Calculated properties

(10-10)-oriented wurtzite zinc sulfide surface [#186], 13.3 Å slab by GGA-PBEsol => electron affinity 3.96 eV [experimental value: ZnS (zincblende, F-43m): electron affinity 3.9 eV]
(0 0 1)-oriented alpha-cristobalite silica surface [#92], 5.3 Å slab by DFT-LDA => electron affinity 4.44 eV [experimental value: SiO2 (phase not stated): electron affinity 0.9 eV]